When the reaction CHOH* → COH* + H* on N/Ti-terminated TiN(100) is calculated with harmonic transition-state theory on r²SCAN+rVV10//rev-vdW-DF2 (remark: the same calculation in rev-vdW-DF2 missed its lab check on barriers), the lg(k$_{fwd}$/s⁻¹) at 200 °C is 1.3, the lg(k$_{fwd}$/s⁻¹) at 300 °C is 3.5, the lg(k$_{fwd}$/s⁻¹) at 400 °C is 5.0 and the log10 of the reverse rate constant in s⁻¹ at 300 °C, per site at unit coverages is 10.0. We ran binary-encounter-Bethe (BEB) theory on Hartree-Fock orbitals with an ωB97M-V threshold on gaseous NiPr2 (name: diisopropylaminyl radical) (remark: not checked against measurements) and found that its electron collisional ionisation rate coefficient in a Maxwellian plasma with kT_e = 2 eV is 2.7e-16 m³/s, its electron collisional ionisation rate coefficient in a Maxwellian plasma with kT_e = 3 eV is 2.4e-15 m³/s, its electron collisional ionisation rate coefficient in a Maxwellian plasma with kT_e = 5 eV is 1.8e-14 m³/s and its electron collisional ionisation rate coefficient in a Maxwellian plasma with kT_e = 10 eV is 1.1e-13 m³/s. We ran DFT (r2SCAN) on a H interstitial in baddeleyite (zirconium dioxide) (charge -1) (remark: such values missed their lab check) and found that its O 1s E$_{B}$(defective) − E$_{B}$(pristine), initial state only, single atom, 3rd highest value of 3 kinds of site at 2.2 Å from the defect centre is -0.45 eV, its initial-state ΔE$_{B}$(O 1s) w.r.t. perfect crystal (one atom at r = 2.2 Å from defect center, 2nd highest value of 3 site types at this r) is -0.32 eV, its O 1s binding energy shift from the defect-free crystal in the initial-state approximation, for one atom 2.2 Å from the defect centre (highest value of 3 site types at this distance) is -0.21 eV, its initial-state shift in O 1s core-electron binding energy (ΔCEBE) from its perfect-crystal value, for a single atom 2.3 Å from the defect center is -0.08 eV, its O 1s BE(defective) − BE(pristine), initial state only, 2-atom mean for the lower-valued of 2 kinds of site at 2.6 Å from the defect centre is -0.15 eV and its O 1s BE(defective) − BE(pristine), initial state only, single atom, higher-valued of 2 kinds of site at 2.6 Å from the defect centre is -0.07 eV. When diethylzinc adsorbed on a full inhibitor layer of (dimethylamino)trimethylsilane (bound by SiMe3(NMe2) + H* → SiC3H9* + C2H7N; 2.8 per nm²), less one molecule per cell, on amorphous SiO$_{2}$ with 4.1 OH per 100 Å² of surface (1.45 nm² cell, gas at 10 Pa) is calculated with transition-state theory on optB88-vdW//r²SCAN+rVV10 (remark: not checked against measurements; one patch of a glass that a learned potential made; the slab has a lower form; with estimated vibrations), the log10 of the equilibrium fractional coverage of the molecular (non-dissociated) precursor state at 250 °C, ignoring its reactions is -5.1. We ran HSE06 on r²SCAN geometries on Ge (Fd-3m) with B on 1.85% of the Ge sites (8.1×10²⁰ cm⁻³) (periodic array of neutral dopants, at the undoped r2SCAN lattice, no spin-orbit coupling, conduction band edge taken at L) (remark: not checked against measurements) and found that its E$_{VBM}$ − E$_{F}$ is 0.361 eV and its depth of E$_{F}$ below the CB edge is 1.050 eV. We ran ωB97M-V/SMD//B3LYP-D4 on the aqueous cleavage of the Ge-Sn bond of GeF3-SnH3 (a cluster model of GeSn) by HF (3 further explicit waters, etchant at 1 mol/L, associative path) (remark: this method missed its lab check) and found that its electronic energy of the pre-reaction complex with respect to the separated reactants is -20.1 kJ/mol, its electronic energy of the first intermediate (adduct) relative to the separated reactants is -22.3 kJ/mol, its electronic energy of the second transition state relative to the separated reactants (Ge-F forms and H transfer) is 18.0 kJ/mol, its relative electronic energy of the second intermediate (adduct, separated reactants set to zero) is -8.3 kJ/mol, its electronic energy of the third transition state (Ge–Sn bond breaking) with respect to the separated reactants is 128.6 kJ/mol and its electronic energy of the third intermediate relative to the separated reactants (with the bond broken and a new group on the center) is 112.9 kJ/mol. We ran harmonic transition-state theory on r²SCAN+rVV10//rev-vdW-DF2 on Al(C$_{2}$H$_{5}$)$_{2}$I(ads) → Al(C$_{2}$H$_{5}$)I(ads) + C$_{2}$H$_{5}$(ads) on Al-terminated theta-CuAl$_{2}$(001) (remark: the same calculation in rev-vdW-DF2 missed its lab check on barriers) and found that its lg(k$_{fwd}$/s⁻¹) at 200 °C is 9.2, its lg(k$_{fwd}$/s⁻¹) at 300 °C is 9.7, its lg(k$_{fwd}$/s⁻¹) at 400 °C is 10.0, its log10 of the reverse rate constant in s⁻¹ at 300 °C, per site at unit coverages is 9.1 and its log10 of the reaction probability per gas-surface collision at 300 °C is 0.0. When Nb on Rh's site at the 1/2⟨110⟩ edge dislocation in cubic Rh (rhodium metal) (No. 225) (Burgers vector 1/2⟨110⟩, line along ⟨112⟩, glide plane (111), one defect per 9.3 Å of line) is calculated with DFT (PBEsol), the nearest-neighbor distance of Nb in the bulk is 2.68 Å and the q_Löwdin(Nb), bulk is 0.24 e.